First-principles data

- slab model of the antipolar orthorhombic Pbca HfO$_{2}$ (011) surface (free-standing, 8 cation layers), indexing cell 10.0 Å × 5.2 Å × 5.0 Å, H$_{2}$O uptake of 3 per 72 Å² per side: one-shot HSE06 on r²SCAN+rVV10 orbitals and geometries (remark: not checked against measurements; sensitive to the arrangement of H; the k-mesh can miss a band edge) ionisation energy (mean of both faces) 7.59 eV, electron affinity (mean of both faces) 1.54 eV, calculated band gap (counting any surface states) 6.0 eV
- Al2O3 in R-3c, corundum-type structure, in uniaxial strain normal to (0001), lateral lattice held: r2SCAN meta-GGA stiffness of the softest long-wavelength acoustic wave (at 12% tensile strain) 21.4 GPa
- alpha-cristobalite SiO$_{2}$(101) with mixed OSiMe3/OH termination (2.4 and 2.4 groups/nm², respectively), band of the antisymmetric C-H stretch of CH3 bonded to Si (24 modes per cell), computational cell 1.6 nm² in area: r²SCAN+rVV10 (remark: such values missed their lab check in r2SCAN+rVV10; one of several forms of this termination) harmonic wavenumber of the band's lowest mode 3075 cm-1, harmonic wavenumber of the band's highest mode 3141 cm-1, harmonic wavenumber (as seen by a field normal to the surface) 3097 cm-1, harmonic wavenumber (as seen by a field parallel to the surface) 3106 cm-1
- niobium, Pd$_{\mathrm{Nb}}$: DFT (PBEsol) (remark: this method makes the host too soft in shear; this method missed its lab check) slope of the formation energy with tensile biaxial strain in the (110) plane 21 meV/%, slope of the formation energy with tensile strain under uniaxial stress along [100] 13 meV/%
- H2O adsorbed on bare RuO2(110), coverage 0.85 per nm², intact: vdW-DF2 (remark: the same calculation in r2SCAN+rVV10 missed its lab check) adsorption energy (negative if bound) -1.10 eV
- a-InGaZnO$_{4}$ (cooling rate 270 K/ps), In atom (with a share of the trapped electrons; neighbours O at 2.12, 2.23, 2.38 and 2.51 Å; nearest metal Zn at 2.80 Å; 2.46 Å from the defect) at interstitial H (charge -1; as a hydroxyl; nearest metals Ga at 2.4 Å, In at 2.5 Å, Zn at 2.6 Å, In at 2.7 Å and Zn at 2.7 Å): r2SCAN meta-GGA (remark: such values missed their lab check, which had only other elements; a learned potential made the glass; it may ionize in a larger cell; metals trap two of the electrons, and in HSE06 such forms are almost never as stable as charge +1; includes a lasting rearrangement of the glass) quadrupole coupling C_Q of ¹¹⁵In -326 MHz, field-gradient asymmetry η 0.39
- gaseous 2,3-dimethyl-1,3-butadiene (dmbd), C atom (bonded to 3 C; one of 2 alike), free molecule: r²SCAN on r²SCAN+rVV10 geometries Bader charge of C (ground state) 0.00 e, Bader charge of C (with the core hole, counting its charge) -1.20 e
- adsorbed MoF$_{6}$ on Si-terminated Mo$_{3}$Si(110): r²SCAN+rVV10//rev-vdW-DF2 (remark: the same calculation in rev-vdW-DF2 missed its lab check) adsorption energy (negative if bound) -2.59 eV, formation energy (against Mo(s), HF(g) and H2(g)) -4.13 eV
- surface reaction SiH$_{3}$SiH$_{2}$(a) → SiH$_{3}$(a) + SiH$_{2}$(a) on (Sc,Si)-terminated ScSi(010) in the c < a < b axis convention: harmonic transition-state theory on r²SCAN+rVV10//rev-vdW-DF2 (remark: the same calculation in rev-vdW-DF2 missed its lab check on barriers) log10 of the forward rate constant in s⁻¹ (200 °C) 5.7, log10 of the forward rate constant in s⁻¹ (300 °C) 6.9, log10 of the forward rate constant in s⁻¹ (400 °C) 7.7
- Al vacancy on Al/Mo-terminated A15 Mo3Al(100), non-reconstructed surface, lowest-γ termination: RPBE (remark: the same calculation in r2SCAN missed its lab check on pure metals' adatoms; a lower path may exist; this ideal face wouldn't be stable in equilibrium) migration barrier (along the faster of two perpendicular surface axes) 2.08 eV, activation energy of diffusion, formation plus migration (along the faster of two perpendicular surface axes, stoichiometric crystal at 300 °C) 4.25 eV, migration barrier (along the slower of two perpendicular surface axes) 3.33 eV, activation energy of diffusion, formation plus migration (along the slower of two perpendicular surface axes, stoichiometric crystal at 300 °C) 5.50 eV
- ZrO$_{2}$ in the tetragonal P42/nmc phase with 6.25% lanthanum and 6.25% niobium substitution on the cation sublattice, relaxed lattice parameters and positions (zero stress), one Zr$_{28}$La$_{2}$Nb$_{2}$O$_{64}$ SQS, no configurational averaging: HSE06 hybrid DFT (remark: not checked against measurements) mean optical permittivity 4.74
- bilayer 3R-MoSe$_{2}$ with stacking sequence AbA-BcB from bottom to top, with -2% biaxial strain applied, stacking notation starts at the bottom, capitals mark anions: DFT-LDA (remark: not checked against measurements) interlayer spacing between the facing atomic planes 3.088 Å, electrostatic potential step (vacuum above minus below) -59.0 mV, interlayer shear mode of rigid layers 19.2 cm-1, interlayer breathing mode of rigid layers 29.2 cm-1, splitting of the top two valence bands at K 65 meV, mean electrostatic potential at the upper layer's atoms minus the lower's -54.6 mV